Calculated properties

Crystal  Symmetry  System  Functional  Result
LN-type zinc metatitanate  -  -1.5% strain applied along the [0001] axis  r²SCAN  total energy per atom referenced to zero strain 1.544 meV per atom; uniaxial normal stress (compression negative) -3.216 GPa
Mo2CrMn3  R-3m  -0.5% biaxial strain in the (0001) plane  MACE-MPA-0 (machine-learned potential)  total energy per atom referenced to zero strain 0.710 meV per atom; mean in-plane stress (negative in compression) -1.779 GPa